* HfTi2Al4 [I4/mmm], (101) surface, 16.6 Å film: r²SCAN γ_surf 1.86 J/m^2
* (110)-oriented Co5 Pd1 surface [P4/mmm, No. 123], 7.2 Å film: SevenNet-l3i5 (machine-learned potential) γ_surf 2.25 J/m^2